a-InGaZnO (In:Ga:Zn = 3:1:1), In atom (bonded to 5 O at 2.07 to 2.18 Å), no defects, quench #5
functional: r²SCAN with semicore states
remark: such values missed their lab check, which had only other elements; a learned potential made the glass
quadrupole coupling C_Q of ¹¹⁵In: 276 MHz

clean GaN(10-10), surface Ga atom (bonded to 3 N, and to F of the adsorbate; 0.1 Å below the adsorbate-free surface's top heavy atom; Ga-N 1.89 to 1.99 Å, Ga-adsorbate F 1.92 Å) beside intact adsorbed WF6, adsorbed at an areal density of 1.01/nm²
functional: PBEsol ΔSCF on r²SCAN+rVV10 geometries
remark: its lab check passed, but had no case like this; partly dissociated, with a bond stretched by over 18%; its calibration, in a metal, may not carry over
core-level Ga 2p3/2 binding energy (from the vacuum level of the adsorbate-free surface, calibrated to one measured line): 1122.58 eV

Al1 N2 Ti1 (I41/amd), indium diffusion via vacancies, ordered compound, not a random alloy, X_N–V_N pair (X = migrating atom)
functional: DFT-r2SCAN
Bader charge of In (at the transition state): -1.18 e
magnetic moment of In (at the transition state): 0 μB
relaxation volume (at the transition state): 28.1 Å³
shortest In-N distance (at the transition state): 2.16 Å
shortest In-Al distance (at the transition state): 2.33 Å
shortest In-Ti distance (at the transition state): 2.38 Å

hydroxylated α-Al2O3(0001), with 15.3 bridging OH per nm², band of the O-H stretch of hydrogen-bonded OH bonded to two Al (the lower in wavenumber of 2 such; 2 modes per cell) at the reacting site before the step O-SiMe3* + TiCl4 → O-TiCl3* + SiMe3Cl (earlier: SiMe3(NMe2) binds at O-H and loses NMe2 as HNMe2), 1.4 nm² cell
functional: r²SCAN+rVV10
remark: such values missed their lab check in r2SCAN+rVV10
harmonic wavenumber of the band's lowest mode: 3588 cm-1
harmonic wavenumber of the band's highest mode: 3596 cm-1

YAG (Y3Al5O12) (Ia-3d), interstitial Fe, in the growth that favours it most, with chemical potentials relative to the elements of 0 eV for Fe
functional: r²SCAN with HSE06 band edges
remark: a lower state may be missing; not checked against measurements
formation energy with Fermi level at valence band top (charge +2): -2.51 eV
formation energy with Fermi level at valence band top (charge +1): 1.70 eV
formation energy with Fermi level at valence band top (charge 0): 7.31 eV
formation energy with Fermi level at valence band top (charge -1): 12.95 eV
formation energy with Fermi level at valence band top (charge -2): 19.53 eV
formation energy with Fermi level in mid gap: 3.74 eV

single CH-for-S substitution in freestanding 1L GaS
functional: DFT-HSE06
remark: not checked against measurements
formation energy when neutral (from graphite, H2 gas and α-S): 3.25 eV

initially bare Au(111), after adsorbing 13.7 Cl per nm², reaction HCl(g) → Cl(surface) + 1/2 H2(g), 0.87 nm² cell
functional: rev-vdW-DF2//r²SCAN+rVV10
remark: r2SCAN+rVV10 missed its lab check; a rebuilt layer, which a real surface needn't reach
mean reaction energy (from zero up to this coverage): 0.13 eV

CuAu-type InGaAs2, vacancy–zinc defect pair (V_As–Zn_Ga), ordered alloy, lowest-energy configuration for each charge state
functional: DFT-HSE06
remark: not checked against measurements
change in formation energy at a hydrostatic volume change of -1.5% (charge 0): -74 meV
change in formation energy at a hydrostatic volume change of +1.5% (charge 0): 59 meV
change in formation energy at -2% biaxial strain in the (001) plane (charge 0): -193 meV
change in formation energy at +2% biaxial strain in the (001) plane (charge 0): 126 meV
change in formation energy at -1% strain under uniaxial stress along [100] of the tetragonal cell in the most favourable orientation (charge 0): -108 meV
change in formation energy at +1% strain under uniaxial stress along [100] of the tetragonal cell in the most favourable orientation (charge 0): -34 meV